WMo8Pt3 [P2/m], neutral antisite platinum on the molybdenum sublattice (Pt_Mo) (site 5 of 5), 24-atom simulation cell, with respect to the elemental phases by r2SCAN meta-GGA → ΔEf -0.79 eV
In3AsSb2 [P3m1], neutral Sb vacancy (site 1 of 4), 36-atom cell, from the pure elements by MS0 (remark: doubtful: it includes the strain energy of another functional's geometry) → ΔEf 2.34 eV